First-principles data

Y₂Se₂Te (space group Immm) by SCAN+rVV10 → me* 0.40 m_0
MgCd₄Zn₃S₈ (space group Cm) by HSE06 hybrid DFT → a-axis lattice constant 27.23 Å, b 4.013 Å, c 6.960 Å
MnFeGe (space group Pnma), (100) surface, 12.8 Å film by HISS → calculated E_gap 0.0 eV
Ni3Au2CuSn2 (space group Pm), neutral Cu-on-Ni antisite (site 3 of 3), 32-atom cell, from the pure elements by r2SCAN meta-GGA (remark: doubtful: it includes the strain energy of another functional's geometry) → defect formation energy 0.1 eV
SrZnAsF (space group P4/nmm), (100) facet, film thickness 4.1 Å by DFT (PBEsol) → surface energy σ 0.7 J m⁻²
Au₅Cu (space group P-62m), Ag substitutional on Au (next to 9 Au and 3 Cu), on 1 of 30 sublattice sites by DFT (PBEsol) → energy of substitution -0.1 eV
Ge₂CSn₃Si₂ (space group Cm) by PET-MAD-S 1.6 (machine-learned potential) → bulk modulus B 76 GPa
Mn5BGe3 (space group P63/mcm), neutral H interstitial, 36-atom cell by r2SCAN meta-GGA → maximum change in position of a host atom 0.158 Å
Cs₂PbZn₂S₄ (space group C2/m) by r2SCAN meta-GGA → a-axis lattice constant 15.96 Å, b 4.097 Å, c 8.165 Å
Na2MoF6 (space group P-31m), neutral F interstitial, 27-atom cell, from the pure elements by r2SCAN+D3(BJ)-ATM (remark: doubtful: it includes the strain energy of another functional's geometry) → defect formation energy -2.3 eV
K₂PbHgCl₆ (space group R3), Rb substitutional on K (site 2 of 2), on 1 of 6 sublattice sites by DD-RSH-CAM → calculated largest Eg near the Fermi energy 4.053 eV, calculated E_LUMO − E_HOMO 4.053 eV
AlInB4SbAs5 (space group Cm) by DFT (PBEsol) → mean Al–neighbor distance (4 nearest neighbors) 2.492 Å, mean In–neighbor distance (4 nearest neighbors) 2.574 Å